compound & space group & system & functional & remark & result \\
\hline
amorphous Al2O3 with 7.2×10¹⁴ OH/cm² & - & reaction Mo(cht)(CO)3 → Mo(cht)(CO)2* + CO (Mo(cht)(CO)3 = tricarbonyl(cycloheptatriene)molybdenum), 1.11 nm² cell & optB88-vdW//r2SCAN+rVV10 & not checked against measurements; one patch of a glass that a learned potential made; the slab has a lower form & reaction energy from the separated reactants to the adsorbed products -0.38 eV; overall reaction energy, separated reactants to separated products -0.04 eV; desorption energy E_des of the gas-phase product 0.35 eV \\
bare Ru(0001) & - & band of the C-N stretch of NH bonded to C and Ru (mixed with the bend of CH bonded to two C and Ru; one mode per cell) at the reacting site after the step aniline → NHPh* + H* (aniline dissociates at a bond to H), 1.0 nm² cell & r2SCAN+rVV10 & not checked against measurements; the product may have lower forms & infrared intensity I⊥ (per cell, field perpendicular to the surface plane) 1.3 km/mol \\
quartz (silica) & P3_221, trigonal & carbon substitutional on oxygen, charge +2 & r2SCAN meta-GGA & such values missed their lab check & initial-state O 1s BE shift vs. pristine bulk (one atom, 1.6 Å from defect center) 4.79 eV; initial-state O 1s BE shift vs. pristine bulk (one atom, 1.8 Å from defect center) 2.32 eV; initial-state O 1s BE shift vs. pristine bulk (one atom, 2.0 Å from defect center) 2.26 eV; initial-state O 1s BE shift vs. pristine bulk (one atom, 2.7 Å from defect center) 4.35 eV; initial-state O 1s BE shift vs. pristine bulk (one atom, 3.2 Å from defect center) 1.96 eV; initial-state O 1s BE shift vs. pristine bulk (one atom, 3.4 Å from defect center) 1.82 eV \\
coincidence interface of B20 CoSi(001) with two sheets of graphene & - & matched at 4:15 surface cells, rotated by 15°, graphene strained by 0.8% and -3% & r2SCAN+rVV10 & the same calculation in r2SCAN missed its lab check; an idealized interface; the interface was relaxed in a higher electronic state & thermodynamic work of adhesion 0.43 J m-2 \\
Al(CH3)ClF* fragmentation step giving AlClF* + CH3* on an IrAl(110) slab with an Al/Ir mixed termination & - & - & RPBE//rev-vdW-DF2 & this method puts whole depositions too far uphill & reaction energy at infinite separation of the adsorbed species -0.18 eV \\
clean β-Si3N4(0001) slab & - & surface Si atom (bonded to 3 N, and to N of the adsorbate; 0.3 Å below the adsorbate-free surface's top heavy atom) beside intact adsorbed NH3, coverage 0.67 per nm² & PBEsol ΔSCF on r2SCAN+rVV10 geometries & its lab check passed, but had no case like this; the surface is metastable, as it has a lower form & Si 2p3/2 binding energy (referenced to the vacuum level of the adsorbate-free surface, calibrated to one measured line) 106.86 eV; Si 2p3/2 CLS relative to the substrate component 0.13 eV \\
amorphous phase of In-Ga-Zn-O with 1:1:2 cation stoichiometry & - & O atom (bonded to 1 Ga and 3 Zn at 1.89 to 2.07 Å), defect-free, quenched sample 5 & HSE06 on r2SCAN geometries & such values missed their lab check; a learned potential made the glass & ¹⁷O quadrupolar coupling constant C_Q -3.02 MHz \\
a-InGaZnO4 (cooling rate 3 K/ps) & - & O atom (bonded to 2 In and 1 Zn at 1.95 to 2.10 Å), defect-free, quenched sample 8 & r2SCAN meta-GGA & such values missed their lab check; a learned potential made the glass; the sign means little, as η is near 1 & ¹⁷O quadrupolar coupling constant C_Q 2.95 MHz; quadrupole asymmetry parameter η 0.99 \\
cleavage of the Si–Si bond in the Si cluster model Si(SiH3)(OH)F-SiH3 by HF in water & - & 3 further explicit waters, etchant at 1 mol/L, associative path & ωB97M-V/SMD//B3LYP-D4 & this method missed its lab check & electronic energy ΔE of the prereaction complex referenced to the free reactants -32.5 kJ/mol; electronic energy of the first transition state (Si–F bond formation with 2 hydrogen transfers) with respect to the isolated reactants -22.0 kJ/mol; ΔE_elec of the first intermediate (adduct) vs. separated reactants -39.1 kJ/mol; Eel(TS2, Si–Si breaking) − Eel(separated reactants) 18.9 kJ/mol; electronic energy ΔE of intermediate 2 (after bond scission, with a new group bound to the centre) referenced to the free reactants 16.3 kJ/mol; electronic energy ΔE of the third TS (transfer of H) measured from the isolated reactants 15.3 kJ/mol \\
amorphous Si36N22C28H54 (SiCN:H, [H] = 39 at.%) & - & reaction Si-CH3 + H2O → Si-OH + CH4 of one molecule with one Si-CH3 bond, at one 1.87 Å bond picked as typical, with the attacked Si bonded to 2 N and 2 C, and the leaving C to 3 H and 1 Si at angles of 110°, 111° and 113° to the bond & transition-state theory on r2SCAN+rVV10 & not checked against measurements; the glass is a bond-switching model; no tunnelling or back reaction & log10(A/s⁻¹) at 900 °C (ZPE term included in A) 12.6 \\
the gas-phase dissociative electron attachment e⁻ + SiF2(OSiH3) → SiF2⁻ + SiH3O & - & - & r2SCAN-D4//ωB97X-D3(BJ) & not checked against measurements & thermochemical reaction threshold ΔE(0 K) 3.27 eV \\
amorphous phase of In-Ga-Zn-O with 4:1:1 cation stoichiometry & - & Ga atom (bonded to 4 O; 3.93 Å from the defect) at an O vacancy (charge +2; the missing O was bonded to 2 In, 1 Ga and 1 Zn; nearest metals Ga at 2.3 Å, In at 2.3 Å, In at 2.5 Å, Zn at 2.7 Å and In at 3.6 Å) & HSE06 on r2SCAN geometries & such values missed their lab check; a learned potential made the glass; includes a lasting rearrangement of the glass & nuclear quadrupole coupling constant C_Q of ⁷¹Ga 27.9 MHz \\
nickel monoaluminide & Pm-3m, cubic & 0.2 at.% excess Ni & RPBE + transition-state theory with r2SCAN vibrations & the same calculation in r2SCAN missed its lab check on diffusion in compounds; a lower path may exist & diffusion activation energy Q of Al for net transport, not tracer diffusion, at 300 °C 2.55 eV; log10 D_Al (cm²/s) at 100 °C, net transport, not tracer -36.5; log10 D_Al (cm²/s) at 300 °C, net transport, not tracer -24.5; log10 D_Al (cm²/s) at 400 °C, net transport, not tracer -21.1 \\
gas-phase addition MoO2(acac)2 + NH3 → MoO(acac)2(NH2)(OH) & - & acac: acetylacetonate & transition-state theory with Eckart tunneling on ωB97M-V//ωB97X-D3(BJ) & not checked against measurements; may be far slower at low pressure & log₁₀ of the rate coefficient in cm³ molecule⁻¹ s⁻¹ at 100 °C in the high-pressure limit -33.0; log₁₀ of the rate coefficient in cm³ molecule⁻¹ s⁻¹ at 200 °C in the high-pressure limit -29.1; log₁₀ of the rate coefficient in cm³ molecule⁻¹ s⁻¹ at 300 °C in the high-pressure limit -26.5; log₁₀ of the rate coefficient in cm³ molecule⁻¹ s⁻¹ at 400 °C in the high-pressure limit -24.6 \\
gas-phase dissociative ionization e⁻ + GaMe(SMe) → GaMe⁺ + SMe + 2 e⁻ & - & - & CCSD(T)//ωB97X-D3(BJ) & not checked against measurements & thermochemical reaction threshold ΔE(0 K) 9.67 eV \\
amorphous Ga-Zn oxide (Ga:Zn = 5:1) & - & Ga atom (bonded to 4 O at 1.85 to 1.97 Å) (the lower in coupling of 2 such), defect-free, quenched sample 2 & r2SCAN meta-GGA & such values missed their lab check; a learned potential made the glass & nuclear quadrupole coupling constant C_Q of ⁷¹Ga -24.0 MHz; quadrupole asymmetry parameter η 0.72 \\
initially bare W(110), after adsorbing 4.7 F per nm² & - & 0.85 nm² cell & r2SCAN+rVV10 & this method missed its lab check on level shifts & work function (WF) 5.02 eV; change in work function from the unmodified surface 0.09 eV \\
H/Ge(100), coverage 1.6 H nm⁻², adsorbed on the clean p(2×2) buckled-dimer reconstruction & - & removal of one surface atom as GeH2(g), 1.28 nm² cell & HSE06//r2SCAN+rVV10 & not checked against measurements; an upper bound & minimum removal energy over the sites sampled, any ligands coming from the surface 4.78 eV \\
reaction SiHCl2* → SiHCl* + Cl* on Si-terminated ZrSi2(021) (axes c < a < b) & - & - & harmonic transition-state theory on r2SCAN+rVV10//rev-vdW-DF2 & the same calculation in rev-vdW-DF2 missed its lab check on barriers & log10 k_fwd (s⁻¹) at 200 °C 7.7; log10 k_fwd (s⁻¹) at 300 °C 8.5; log10 k_fwd (s⁻¹) at 400 °C 9.0; 300 °C reverse rate constant per site at unit coverages, log10(k/s⁻¹) 2.4 \\
S on the Ti site at the (113) twin boundary in C54 TiSi2 & - & substituting on the most open Ti site, one solute atom per 0.72 nm², with a the shortest axis and c the longest & r2SCAN meta-GGA & not checked against measurements; the solute relaxes over 1 Å off that site & bulk-to-segregation-site energy difference for the solute, substitutional in bulk TiSi2 as reference (negative = exothermic segregation) -1.74 eV \\
orthorhombic antipolar ZrO2 (space group No. 61, Pbca) containing calcium on 3.12% of its cation sites and charge-balancing oxygen vacancies on 1.56% of its O sites & - & clamped to the polar phase's (111) plane at +2% biaxial strain, in its own lowest orientation, one quasi-random Zr31CaO63 cell & r2SCAN+rVV10 & not checked against measurements & energy relative to the polar orthorhombic Pca2_1 film 0.0 meV per formula unit \\
Ba2PdP3 & P2_1/c, monoclinic & r2SCAN structure, axes a < b < c & PBEsol + Boltzmann transport with a constant mean free path & the same calculation in r2SCAN missed its lab check; without dispersion, so weakly bound layers or chains may lie too far apart; a component's sign depends on the scattering that is assumed; so anisotropic that a polycrystal's value can lie far from the mean & direction-averaged ordinary low-field Hall coefficient RH at 295 K (negative for electrons) 1.21 ×10⁻¹⁰ m³/C \\
isolated F⁰–Mg⁰ atom pair & - & lowest electronic state found, head-on collision, by centre-of-mass energy & scalar-relativistic MP2 & not checked against measurements & distance of closest approach at 1000 eV 0.3152 angstrom; distance of closest approach at 3000 eV 0.1839 angstrom \\
cleavage of the Si–O bond in Si(CH3)(OH)2-OSi(OH)3, a molecular model of low-k organosilicate glass, by aqueous HF + H3O⁺ & - & 3 further explicit waters, etchant at 1 mol/L, its parts already together, associative path & ωB97M-V/C-PCM//B3LYP-D4 & this method missed its lab check & free energy of the Si–O bond-breaking transition state TS4 relative to the isolated reactants at 25 °C 41.5 kJ/mol; Gibbs energy ΔG of the post-reactive complex relative to the reactants at infinite separation (25 °C) 9.9 kJ/mol \\